Q: What does optB88-vdW on rev-vdW-DF2 geometries give for an ordered monolayer of the carboxylic acid C11H5F17O2 (R-COOH → RCOO* + ½ H2, R = 1H,1H,2H,2H-perfluorodecyl) on unmodified gold (111) (3.43 molecules per nm², 1 per cell) (remark: not checked against measurements; without the herringbone reconstruction)?
A: The per-molecule reaction energy ΔE<sub>r</sub> (from the uncoated surface and gaseous reactant, ΔE<sub>r</sub> < 0 favorable) is -0.96 eV.

Q: What does BEEF-vdW on rev-vdW-DF2 geometries give for an ordered monolayer of the thiol C18H38S (R-SH → RS* + ½ H2, R = octadecyl) on unmodified titanium (0001) (3.85 molecules per nm², 2 per cell) (remark: not checked against measurements; r2SCAN+rVV10's magnetism here may be an artefact; without spin, though the layer may be magnetic)?
A: The per-molecule reaction energy ΔE<sub>r</sub> (from the uncoated surface and gaseous reactant, ΔE<sub>r</sub> < 0 favorable) is -3.51 eV.